Computed values

RPBE//r2SCAN+rVV10 gives the reaction Cl* + H* → HCl(g) (recombinative desorption) at the two atoms of one dimer (Si-Cl and Si-H) on otherwise clean Si(001)-2×1, with one Sn atom in the nearest like top site that isn't bonded to the site (2.36 nm² cell) (remark: r2SCAN+rVV10 missed its lab check on barriers; no saddle was found) an activation energy Ea of 2.27 eV.

transition-state theory on HSE06-D3(BJ)//r2SCAN+rVV10 gives tricarbonyl(cycloheptatriene)molybdenum adsorbed on a full inhibitor layer of trimethoxy(propyl)silane (bound by Si(nPr)(OMe)3 + H* → SiC5H13O2* + CH4O; 2.8 per nm²) on amorphous SiO2 with 4.1 OH per nm² (1.45 nm² cell, gas at 10 Pa) (remark: not checked against measurements; one patch of a glass that a learned potential made; the slab has a lower form; with estimated vibrations) a log10(equilibrium coverage) of the molecularly adsorbed species at 250 °C, as a fraction of sites and with reactions neglected of -8.8.

harmonic transition-state theory on r2SCAN+rVV10//rev-vdW-DF2 predicts that the reaction CH3* → CH2* + H* on Rh(111) (remark: the same calculation in rev-vdW-DF2 missed its lab check on barriers; the slab's lower magnetic state isn't used) has a decadic logarithm of the forward rate coefficient in s⁻¹ at 200 °C of 9.6, a decadic logarithm of the forward rate coefficient in s⁻¹ at 300 °C of 10.2, a decadic logarithm of the forward rate coefficient in s⁻¹ at 400 °C of 10.6 and a log10 of the backward rate constant in site⁻¹ s⁻¹ at 300 °C and unit coverages of 7.4.

r2SCAN with HSE06 band edges predicts that Zn_i in alpha-Al2O3 [R-3c, rhombohedral] (dopant-favourable growth limit, μ_Zn − μ_Zn(elemental) = 0 eV) (remark: a lower state may be missing; not checked against measurements) has a formation energy (EF = Eg/2) of 5.27 eV.

r2SCAN+rVV10 predicts that SiHMe3 adsorbed on Si(100)-(2×1), with one OH and one H on each dimer, and every OH on the same side of the row (not dissociated, surface concentration 0.85E14 cm-2) (remark: not checked against measurements) has an adsorption energy E_ads (negative = exothermic) of -0.37 eV.

RPBE ΔSCF on r2SCAN+rVV10 geometries gives a surface Mo atom (bonded to 10 Mo, and to O of the adsorbate; 0.1 Å above the adsorbate-free surface's top heavy atom; one of 3 alike) beside intact adsorbed acetic acid on clean (110) surface of molybdenum (adsorbed at a surface density of 0.89 × 10¹⁴ per cm²) an EB(Mo 3d5/2) (EF = 0, calibrated to one experimental line) of 227.84 eV and a Mo 3d5/2 chemical shift referenced to the substrate's own Mo 3d5/2 line of -0.06 eV.

HSE06 on r2SCAN geometries predicts that a Zn atom (bonded to 4 O; 3.60 Å from the defect) at an O vacancy holding one H (charge +1; as H on metal; the missing O was bonded to 1 In, 1 Ga and 1 Zn; nearest metals In at 2.0 Å, Zn at 2.0 Å, Ga at 3.4 Å, In at 3.6 Å and Zn at 4.1 Å) in low-density a-InGaZnO4 model with ρ = 4.75 g·cm⁻³ (remark: such values missed their lab check; a learned potential made the glass) has a ⁶⁷Zn NQCC (C_Q) of 18.0 MHz.

transition-state theory with Eckart tunneling on ωB97M-V//ωB97X-D3(BJ) gives the gas-phase ligand exchange SiHCl3 + Al(N(CH3)2)3 → SiCl3N(CH3)2 + AlH(N(CH3)2)2 (remark: not checked against measurements; part of the path wasn't followed, so the barrier may be higher; a far lower saddle may exist) a log10 of the high-pressure-limit rate constant (cm³ molecule⁻¹ s⁻¹) at 100 °C of -17.3, a log10 of the high-pressure-limit rate constant (cm³ molecule⁻¹ s⁻¹) at 200 °C of -16.9, a log10 of the high-pressure-limit rate constant (cm³ molecule⁻¹ s⁻¹) at 300 °C of -16.7 and a log10 of the high-pressure-limit rate constant (cm³ molecule⁻¹ s⁻¹) at 400 °C of -16.5.